DFT results

Crystal; Space group; Method; Remark; Result
monoclinic Co1 F5 Tl1; C2/c, #15; r²SCAN+U; has imaginary modes; "most imaginary phonon frequency -22 cm-1; highest phonon frequency 580 cm-1; highest longitudinal phonon frequency at gamma 580 cm-1"
proustite silver thioarsenite; -; DFT-r2SCAN; has imaginary modes; "most imaginary phonon frequency -18 cm-1; highest phonon frequency 363 cm-1"
orthorhombic Ba1 S4 Sn1 Sr2; Imma, #74; r²SCAN+rVV10; has imaginary modes; "most imaginary phonon frequency -74 cm-1; highest phonon frequency 279 cm-1; highest longitudinal phonon frequency at gamma 279 cm-1"
orthorhombic Ag1 Cu1 F5; Cmcm, #63; r²SCAN+rVV10; has imaginary modes; most imaginary phonon frequency -44 cm-1
hexagonal Al2 Ba7 O19 Sc6; P63/mmc, #194; DFT-r2SCAN; has imaginary modes; "most imaginary phonon frequency -85 cm-1; highest phonon frequency 1012 cm-1"
tetragonal Cu1 O12 Sr4 W2 Zn1; P4/m, #83; DFT-r2SCAN; has imaginary modes; "most imaginary phonon frequency -212 cm-1; highest phonon frequency 846 cm-1"
SrBiS2F; P4/nmm; r²SCAN+rVV10; has imaginary modes; "most imaginary phonon frequency -70 cm-1; highest phonon frequency 389 cm-1; highest longitudinal phonon frequency at gamma 389 cm-1"
monoclinic Bi1 O3 Sr1; C2/m, #12; DFT-r2SCAN; has imaginary modes; "most imaginary phonon frequency -89 cm-1; highest phonon frequency 591 cm-1; highest longitudinal phonon frequency at gamma 562 cm-1"
MgZrF6; Fm-3m; DFT-r2SCAN; has imaginary modes; "most imaginary phonon frequency -18 cm-1; highest phonon frequency 666 cm-1; highest longitudinal phonon frequency at gamma 665 cm-1"
monoclinic F6 Nb1 Sn1; C2/m, #12; DFT-r2SCAN; has imaginary modes; "most imaginary phonon frequency -257 cm-1; highest phonon frequency 616 cm-1; highest longitudinal phonon frequency at gamma 609 cm-1"
trigonal Br6 K1 Sn1 Y1; P-31c, #163; r²SCAN+rVV10; has imaginary modes; "most imaginary phonon frequency -16 cm-1; highest phonon frequency 219 cm-1; highest longitudinal phonon frequency at gamma 219 cm-1"
SrAg2InF8; P-1; DFT-r2SCAN; has imaginary modes; most imaginary phonon frequency -85 cm-1